crystal; case; functional; remark; result
Ce in place of Zr at the 180° domain wall on (010) in polar orthorhombic (Pca21) ZrO2; with the tetragonal pattern reversed and the polar layers in register, which is locally Pbca, charge 0, defect at (0, 0, 0) of the non-polar parent's cell, one defect per 54 Å² of wall, wall moving with oxygen crossing the cation plane; r²SCAN+rVV10; not checked against measurements; "barrier to the wall stepping through the defect in the more favorable direction 0.712 eV; energy barrier for the domain wall to step through the defect in the harder direction 0.758 eV; overall activation energy for the domain wall to cross the defect, easier direction 0.740 eV; overall activation energy for the domain wall to cross the defect, harder direction 0.758 eV; Eb of the pristine domain wall (same wall area) 0.656 eV"
vacancy of oxygen at the 180-degree domain wall on (010) in polar orthorhombic (Pca21) HfO2; with the tetragonal pattern kept and the polar layers in register, at -2% biaxial strain across the polar axis, charge 0, defect at (0.25, 0.75, 0.25) of the non-polar parent's cell, 3-fold O site, one defect per 52 Å² of wall, wall moving with oxygen staying in its cation tetrahedron; PBEsol on r²SCAN+rVV10 geometries; not checked against measurements; "barrier to the wall stepping through the defect in the more favorable direction 0.066 eV; energy barrier for the domain wall to step through the defect in the harder direction 0.066 eV; overall activation energy for the domain wall to cross the defect, easier direction 0.195 eV; overall activation energy for the domain wall to cross the defect, harder direction 0.195 eV; Eb of the pristine domain wall (same wall area) 0.131 eV"
La-doped 180° (010) domain wall (La on the Hf site) in the polar orthorhombic Pca2_1 phase of HfO2; tetragonal pattern retained, polar layers in registry, +1% biaxial strain perpendicular to the polar axis, charge state -1, defect at fractional (0, 0, 0) of the non-polar parent, 53 Å² of wall area per defect, wall motion with oxygen remaining inside its cation tetrahedron; LDA on r²SCAN+rVV10 geometries; "not checked against measurements; uncorrected for its images' field, which can attract the wall; may be far too low, as this method favours a form midway through the step"; "barrier to the wall stepping through the defect in the more favorable direction 0.078 eV; energy barrier for the domain wall to step through the defect in the harder direction 0.402 eV"